DFT results

Crystal & Space group & Case & Method & Remark & Result \\
\hline
V2InO6 & C2/m, #12 & - & TM & doubtful: it includes the strain energy of another functional's geometry & heat of formation -2.20 eV/atom \\
TaNbW2Co8 & P3m1 & - & HSE06 & - & N(E) within ~0.4 eV of E_F 0.692 states/eV per atom \\
C6Cl4S4 & P21/c, #14 & +2.4% uniaxial strain along [001] & r²SCAN+D3(BJ) & - & cell volume per atom 20.1 Å³/atom \\
CdAlBr5 & Immm, #71 & - & HSE06 & - & calculated E_g 1.28 eV \\